Computed values

At the HSE06 on r²SCAN geometries level, a Zn atom (bonded to 4 O at 1.93 to 2.01 Å) in amorphous InGaZnO$_{4}$ with a low mass density of 5.24 g cm⁻³ (quenched sample no. 8, free of defects) (remark: such values missed their lab check; a learned potential made the glass) shows a QCC C_Q for Zn-67 of -21.8 MHz.